First-principles data

## initially clean Mo(100) surface with Cl at a coverage of 20.2 × 10¹⁴ cm⁻², recoil ejection of Cl from the surface, PKA: Cl with 1 Cl–Mo bond to the surface, depth from topmost atom: 2.27 Å, E_PKA = 5.484 eV, direction: outward normal, cell: 0.79 nm², temperature: 0 K, one trajectory
r²SCAN molecular dynamics results
Cl kinetic energy perpendicular to the surface at 9.64 fs: 5.06 eV
Cl kinetic energy perpendicular to the surface at 20.11 fs: 4.39 eV
Cl kinetic energy perpendicular to the surface at 30.98 fs: 3.90 eV
Cl kinetic energy perpendicular to the surface at 42.61 fs: 3.42 eV
Cl kinetic energy perpendicular to the surface at 53.04 fs: 3.06 eV
Cl kinetic energy perpendicular to the surface at 66.41 fs: 2.62 eV